First-principles data

MnSnS<sub>4</sub>, two-dimensional structure by DFT (LDA) → E<sub>vac</sub> − E<sub>F</sub> 6.3 eV
Na<sub>3</sub>Ba<sub>3</sub>As<sub>2</sub>Bi in P-62m, (10-10) facet, film 21.2 angstroms in thickness by hybrid DFT (HSE06) → calculated bandgap energy 0.8 eV